First-principles data

* amorphous In-Ga-Zn oxide (In:Ga:Zn = 2:1:1), Ga atom (neighbours O at 1.82, 1.88, 1.91 and 1.94 Å; nearest metal Zn at 2.89 Å; 2.55 Å from the defect) at interstitial H (charge +1; as a hydroxyl; nearest metals In at 2.5 Å, In at 2.5 Å, Ga at 2.5 Å, Ga at 2.5 Å and In at 2.9 Å): LAK ΔSCF on r2SCAN geometries (remark: not checked against measurements; a learned potential made the glass; without the cell's charged background, about 0.2 eV higher per unit of positive charge) Ga 2p XPS binding energy shift vs. the mean over Ga atoms in the defect-free film 0.84 eV